We ran PBEsol+DMFT on FeMnB2 (Imm2, no. 44) and found that its maximum PM-phase persistent d-shell moment is 0.351 Bohr magnetons, its largest unscreened (instantaneous) d-shell local moment is 1.851 Bohr magnetons and its quasiparticle mass renormalization is 1.415.
When AlNi2Lu2 (Immm, no. 71) is calculated with PBEsol+DMFT, the maximum PM-phase persistent d-shell moment is 0.047 Bohr magnetons, the largest unscreened (instantaneous) d-shell local moment is 1.006 Bohr magnetons and the quasiparticle mass renormalization is 1.130.
When MnTiF6 (Fm-3m) (-2% uniaxial strain along [111]) is calculated with PBEsol+DMFT, the maximum PM-phase persistent d-shell moment is 4.905 Bohr magnetons and the largest unscreened (instantaneous) d-shell local moment is 4.914 Bohr magnetons.
We ran PBEsol+DMFT on CoNiAl2 (P4/mmm) (on the lattice of CoNiZn2) and found that its maximum PM-phase persistent d-shell moment is 0.324 Bohr magnetons, its largest unscreened (instantaneous) d-shell local moment is 1.337 Bohr magnetons and its quasiparticle mass renormalization is 1.493.